| formula | space group | theory | energy separation between the two highest valence bands [eV] |
|---|---|---|---|
| monoclinic C3HClS3 | P21/c | r²SCAN+rVV10 | 0.00 |